{"compound": "CdAl2", "space_group": "Fm-3m, no. 225", "method": "HSE06", "B0 [GPa]": 56}